amorphous HfO2 with 6.7 F per nm², reaction Ru(tmm)(CO)3 → Ru(tmm)(CO)2* + CO (Ru(tmm)(CO)3 = tricarbonyl(trimethylenemethane)ruthenium) at a full inhibitor layer of aniline (bound by aniline → aniline*; 3.3 per nm²), 1.19 nm² cell / optB88-vdW//r2SCAN+rVV10 (remark: not checked against measurements; from a constrained structure, not a true saddle; one patch of a glass that a learned potential made; the slab has a lower form) / ETS − E(separated reactants) 1.72 eV / transition-state energy relative to the adsorbed state 2.50 eV / shift of the transition-state energy by the inhibitor, inhibited less uninhibited surface, each at its best site 1.15 eV
(101) surface of α-cristobalite SiO2 with 4.9 single Si-OH groups per nm², reaction O-H* + Ru(PhEt)(Et-chd) → O-Ru(PhEt)(Et-chd·H)* (Ru(PhEt)(Et-chd) = (1-ethyl-1,4-cyclohexadiene)(ethylbenzene)ruthenium), 1.63 nm² cell / HSE06-D3(BJ)//r2SCAN+rVV10 (remark: r2SCAN+rVV10 missed its lab check on barriers; a lower path may exist) / transition-state energy relative to the adsorbed state 1.12 eV / ETS − E(separated reactants) 0.05 eV
pristine (100) surface of TiN, reaction [C3H7O]* + Ru(tmm)(CO)3 → [C3H7O]Ru(tmm)(CO)2* + CO (Ru(tmm)(CO)3 = tricarbonyl(trimethylenemethane)ruthenium) at a full inhibitor layer of isopropanol (bound by iPrOH → C3H7O* + ½ H2; 5.0 per nm²), 1.78 nm² cell, gas at 10 Pa / transition-state theory on rev-vdW-DF2//r2SCAN+rVV10 (remark: not checked against measurements; from a constrained structure, not a true saddle; its electronic state is in doubt; with estimated vibrations) / log10(k/s⁻¹) from the adsorbed state at 250 °C -47.9
bare (0001) face of ruthenium, reaction Al(iBu)3 → Al(iBu)2* + iBu* (Al(iBu)3 = triisobutylaluminium) at a full inhibitor layer of butanethiol (bound by BuSH → C4H9S* + ½ H2; 5.7 per nm²), 1.57 nm² cell, gas at 10 Pa / transition-state theory on rev-vdW-DF2//r2SCAN+rVV10 (remark: not checked against measurements; a surface atom is drawn up, over an unknown barrier; from a constrained structure, not a true saddle; the top may be a constrained point on the way into the layer; with estimated vibrations) / log10(k/s⁻¹) from the adsorbed state at 250 °C -56.8